| formula | space group | functional | maximum local magnetic moment [μ_B] | Js [T] |
|---|---|---|---|---|
| MgVO₂(OH)₂ | #9 | r²SCAN+D3 | 0.77 | 0.18 |